Computed values

## melt-quenched amorphous Si₀.₆₃H₀.₃₇ (ρ = 1.960 g/cm³)
r²SCAN results
remark: a learned potential made the glass
DC dielectric constant: 11.1

## amorphous Al55Si29Na16 oxide
r²SCAN results
remark: a learned potential made the glass
DC dielectric constant: 6.09

## melt-quenched amorphous Ta₀.₆₄Zr₀.₃₆O₂.₃₂
r²SCAN results
remark: a learned potential made the glass
DC dielectric constant: 21.8

## amorphous Si68B26P6 oxide
r²SCAN results
remark: a learned potential made the glass
DC dielectric constant: 3.83

## melt-quenched amorphous Hf₀.₈Y₀.₁₁Ti₀.₀₉O₁.₉₄₅
r²SCAN results
remark: a learned potential made the glass
DC dielectric constant: 19.0

## amorphous Al64Si31P5 oxide
r²SCAN results
remark: a learned potential made the glass
DC dielectric constant: 6.16

## melt-quenched amorphous Sn₀.₅₇Ga₀.₂₅In₀.₁₈O₁.₇₈₅
r²SCAN results
remark: a learned potential made the glass
DC dielectric constant: 13.8

## amorphous Hf81Al19 oxynitride with 27% N
r²SCAN results
remark: a learned potential made the glass
DC dielectric constant: 20.6